Calculated properties

* TlCu3S2 [C2/m], (110)-oriented surface, 10.9 Å thick: PBEsol EA 4.0 eV
* Ti6CuZn [P4/mmm], Ag substituting for Cu, 1 in 4: r2SCAN+SOC average DOS within approximately ±0.4 eV of the Fermi level 1.255 states/eV per atom